First-principles data

Calculations on nickel on the cobalt site in rhombohedral Ta-Cr-Co compound Ta2CrCo3 [R-3m] (1 in 12) with SevenNet-l3i5 (machine-learned potential) yield a substitution energy E_sub of 0.01 eV.
With DFT-PBEsol, we obtain for niobium on the tungsten site in α-tungsten diphosphide (1 in 12) an average DOS within approximately ±0.4 eV of the Fermi level of 0.323 states/eV per atom.
Calculations on a 2D sheet of monoclinic ZrV2SnSe8 (zirconium vanadium tin selenide) [C2] (1 layer) with rMS-RPBEl yield a vacuum work function of 5.55 eV.
With DFT-r2SCAN, we obtain for a neutral titanium vacancy defect (14-fold site) in hexagonal Ti6Al2P (titanium aluminum phosphide) [P-62m] (54-atom cell) a largest atomic shift in the host crystal of 0.131 Å.
Calculations on the (110) facet of cubic W-Mn-Ga compound WMn2Ga [Fm-3m] (4.1 Å film) with DFT-HSE06 yield a theoretical VBM–CBM gap of 0.00 eV.
Calculations on the (110) facet of beta-cobalt(II) pyroarsenate (5.0 Å film) with DFT-HSE06 yield a CBM depth below vacuum of 4.11 eV.
Calculations on cobalt on the rhodium site in cubic RhAs3 (rhodium triarsenide) [Im-3] (1 in 8) with mBEEF (remark: doubtful: it includes the strain energy of another functional's geometry) yield a substitution energy E_sub of 0.85 eV.
Calculations on arsenic on the silicon site in trigonal La3FeAl3Si2 (lanthanum iron aluminum silicide) [P31m] (1 in 6) with WC yield an average DOS within approximately ±0.4 eV of the Fermi level of 0.566 states/eV per atom.
With DFT-HSE06, we obtain for the (11-20) facet of trigonal Ga3InP3Sb [P3m1] (6.0 Å film) a theoretical min. direct gap of 1.301 eV.
Calculations on ruthenium on the magnesium site in geikielite (magnesium titanium trioxide) [R-3] (1 in 8) with DFT-HSE06 yield a theoretical energy of the lowest unoccupied state relative to the highest occupied state of 2.576 eV.
Calculations on orthorhombic Pt-Co compound PtCo3 [Fmmm] with DFT-r2SCAN yield a magnetization M of 1.56 Bohr magnetons per atom.
With PET-OMat-S (machine-learned potential), we obtain for a neutral yttrium vacancy defect in tetragonal La-Y-Sn compound La2YSn [P4/mmm] (32-atom cell, from the pure elements) an E_form of 0.78 eV.